Calculated properties

crystal	symmetry	system	functional	remark	direction-averaged surface stress (tensile positive) [N/m]
Fe7Co	C2/m	(010) surface, ending in Fe7Co over Fe7Co	r²SCAN	-	2.0
Zr2CO	C2/c	(010) surface, ending in O (out of Zr2CO) over Zr2C (out of Zr2CO) and Zr2CO	r²SCAN	-	1.5
neodymium niobate(11-1) surface	C2/c, monoclinic	outermost layer O, subsurface Nd	r²SCAN	4f levels left out	0.6
ZrMn4Al	F-43m	(110) surface, ending in half a plane of Mn over ZrMn2Al	r²SCAN	-	0.1
CaAg2(001) surface	Imma, orthorhombic	outermost layer 2 Ag, subsurface Ca	r²SCAN	-	0.9
ordered Mg0.2Hg0.8S(1110) surface	I-4m2, tetragonal	outermost layer MgHg4S5, subsurface MgHg4S5	r2SCAN+rVV10	-	0.2
ZnRhF6(10-11) surface	R-3, rhombohedral	outermost layer a half-occupied layer of Zn, subsurface F	r²SCAN	-	-0.9
Pb3SnTe4	Pm-3m	(110) surface, ending in half a plane of Pb2Te2 over PbSnTe2	r2SCAN+rVV10	-	0.0
CaB3O3(OH)5·H2O	P-1	(010) surface, ending in H (out of O2H) over H, 2 O (out of O2H) and H	r2SCAN+rVV10	-	0.0
Ti2ZnGa3	Cmmm	(131) surface, ending in Ti2ZnGa3 over Ti2ZnGa3	r²SCAN	-	2.3
SrCa2Ag(010) surface	Cmcm, orthorhombic	outermost layer Sr, subsurface 2 Ca	r²SCAN	-	0.1
SnB2S4(010) surface	P2_1/c, monoclinic	outermost layer S, subsurface B	r²SCAN	-	0.4
Zr8ON2(110) surface	C2/m, monoclinic	outermost layer a half-occupied layer of O, subsurface Zr	r²SCAN	-	2.4
MnZr2Se4(100) surface	C2/m, monoclinic	outermost layer a half-occupied layer of Mn, subsurface 2 Se	r²SCAN	-	-0.5
Sc2Zr3C4(31-2) surface	C2/m, monoclinic	outermost layer Sc, subsurface Zr3C4	r²SCAN	-	1.9
Zr3RuO(021) surface	Cmcm, orthorhombic	outermost layer a half-occupied layer of O, subsurface Zr	r²SCAN	-	0.6
(H3O)CdCl3	Pnma	(001) surface, ending in H over O	r2SCAN+rVV10	-	0.1
Zr2PbC(10-10) surface	P6_3/mmc, hexagonal	outermost layer Pb (out of Zr2Pb), subsurface 2 Zr (out of Zr2Pb) and 2 C	r²SCAN	-	1.7
PrCoSb2	P4/nmm	(101) surface, ending in Sb over CoSb	r²SCAN	-	0.8
Sc3NiC4(100) surface	Immm, orthorhombic	outermost layer Sc3NiC4, subsurface Sc3NiC4	r²SCAN	-	0.0
Y5Sb3(0001) surface	P6_3/mcm, hexagonal	outermost layer a half-occupied layer of Y, subsurface Y3Sb3	r2SCAN+rVV10	-	1.1
HfZr2Si2	P4/mbm	(201) surface, ending in Si over Zr	r²SCAN	-	1.6
β-BaV2(P2O7)2(01-1) surface	-	outermost layer O (out of VO), subsurface V (out of VO) and O	r2SCAN+U	-	0.7
Ni8N(110) surface	Fm-3m, cubic	outermost layer a half-occupied layer of Ni, subsurface Ni4N	r²SCAN	-	2.3